DFT results

| formula | case | functional | remark | ω$_{harm}$ [cm^-1] | harmonic frequency of the deuterated isotopologue (D replacing H) [cm^-1] |
|---|---|---|---|---|---|
| low-cristobalite SiO$_2$(101) (single-silanol coverage: 4.9 nm⁻²) | band of the rock of CH3 bonded to C (the highest in wavenumber of 3 such; one mode per cell) at the reacting site after the step O-HfCl3* + iPrOH → O-HfCl2(OiPr)* + HCl (earlier: HfCl4 binds at O-H and loses Cl as HCl), 1.6 nm² per periodic cell | r²SCAN+rVV10 | such values missed their lab check in r2SCAN+rVV10; the product may have lower forms | 1183 | 1008 |